1. wurtzite ZnO (P63mc), N on O's site next to interstitial H, charge +1, spin 1/2, about Cs symmetry, nucleus: Zn with 3 O at 1.96 to 1.98 Å and 1 N at 1.98 Å, 1.98 Å from the atom with the most spin, mean of 2 alike: r²SCAN on HSE06 geometries (remark: the isotropic part lacks core polarization) isotropic part of the zinc-67 hyperfine coupling -22.8 MHz, b(⁶⁷Zn) (hyperfine convention A∥ = a + 2b) -2.80 MHz
2. InGaZnO4 (P2/m), H_i–V_Ga pair, Ga and Zn ordered in rows, charge -1, spin 1/2, about C1 symmetry, nucleus: Zn with 4 O at 1.96 to 2.00 Å, 2.0 Å from the atom with the most spin: PBEsol on HSE06 geometries (remark: this charge is never the stable one; the isotropic part lacks core polarization) isotropic part of the zinc-67 hyperfine coupling -13.6 MHz, b(⁶⁷Zn) (hyperfine convention A∥ = a + 2b) -2.74 MHz